DFT results

Calculations on a Mg substitutional on Sr in tetragonal strontium titanate (1 in 8) with vdW-DF3-opt1 yield a substitution energy E_sub of 2.92 eV.

With MACE-MPA-0 (machine-learned potential), we obtain for a C substitutional on B in Ba2AgB2O6 (space group No. 12) (1 in 6) a substitution energy E_sub of 1.49 eV.

With OFR2, we obtain for V substituting for Ta (site 1 of 4) in Ta15W (space group Pm-3m) (1 in 30) (remark: doubtful: it includes the strain energy of another functional's geometry) a substitution energy E_sub of 0.29 eV.

Calculations on an Al substitutional on Zn in HfIr2Zn (space group No. 225) (1 in 8) with SOGGA (remark: doubtful) yield a substitution energy E_sub of -0.94 eV.

With LDA, we obtain for a Rh substitutional on Ge in Ge2N2O (space group No. 8) (1 in 12) (remark: doubtful: it includes the strain energy of another functional's geometry) a substitution energy E_sub of 4.80 eV.

With LDA, we obtain for a Ga substitutional on Sn in TaSn2S4Se2 (space group No. 164) (1 in 8) (remark: doubtful: it includes the strain energy of another functional's geometry) a substitution energy E_sub of -0.09 eV.

Calculations on Rh substituting for Ir in Ca2La2Ir (space group P2/m) (1 in 6) with optB88-vdW (remark: doubtful: it includes the strain energy of another functional's geometry) yield a substitution energy E_sub of 0.06 eV.

With PBEsol, we obtain for a substitutional Zn impurity (site 2 of 2) in 4H-silver (1 in 36) (remark: doubtful) a substitution energy E_sub of -0.29 eV.